Calculated properties

Crystal	Symmetry	Functional	Unscreened free-carrier plasma energy ħω_p [eV]	Minimum unscreened ħω_p over polarizations [eV]	Lowest plasmon excitation energy [eV]	Q_LSP (−ε′/ε″) at 633 nm	αs (opaque sample) [%]	Daylight transmittance of a 10 nm film [%]
PrNiSb2	P4/nmm	r²SCAN	3.80	2.14	15.45	0.04	42	34